According to rev-vdW-DF2, the reaction ScCl3(g) + 7/2 Si2Cl6(g) → ScSi(s) + 6 SiCl4(g) (remark: this method missed its lab check, putting depositions too far uphill) has a reaction energy from total electronic energies of 0.06 eV, a reaction free energy ΔG(T = 200 °C, pi = 1 bar for each gas) of -0.46 eV, a reaction free energy ΔG(T = 300 °C, pi = 1 bar for each gas) of -0.54 eV and a reaction free energy ΔG(T = 400 °C, pi = 1 bar for each gas) of -0.62 eV.
According to RPBE//rev-vdW-DF2, the reaction Pt(CH3)3Cp(g) → Pt(s) + 9/2 C(s) + 7/2 CH4(g) (remark: this method missed its lab check, putting depositions too far uphill) has a reaction energy from total electronic energies of -4.32 eV, a reaction free energy ΔG(T = 200 °C, pi = 1 bar for each gas) of -5.64 eV, a reaction free energy ΔG(T = 300 °C, pi = 1 bar for each gas) of -5.89 eV and a reaction free energy ΔG(T = 400 °C, pi = 1 bar for each gas) of -6.12 eV.
According to rev-vdW-DF2, the reaction Ni(CH2CHCH2)Cp(g) + 16 H2O(g) → Ni(s) + 8 CO2(g) + 21 H2(g) (remark: this method missed its lab check, putting depositions too far uphill) has a reaction energy from total electronic energies of 6.06 eV, a reaction free energy ΔG(T = 200 °C, pi = 1 bar for each gas) of -3.46 eV, a reaction free energy ΔG(T = 300 °C, pi = 1 bar for each gas) of -4.69 eV and a reaction free energy ΔG(T = 400 °C, pi = 1 bar for each gas) of -5.97 eV.
According to r2SCAN+rVV10//rev-vdW-DF2, the reaction Co(Me-amd)2(g) + 4 HCOOH(g) → Co(s) + 4 HCN(g) + 8 CO(g) + 11 H2(g) (Me-amd: N,N'-dimethylacetamidinate) (remark: this method missed its lab check, putting depositions too far uphill) has a reaction energy from total electronic energies of 18.05 eV, a reaction free energy ΔG(T = 200 °C, pi = 1 bar for each gas) of 3.42 eV, a reaction free energy ΔG(T = 300 °C, pi = 1 bar for each gas) of 0.98 eV and a reaction free energy ΔG(T = 400 °C, pi = 1 bar for each gas) of -1.47 eV.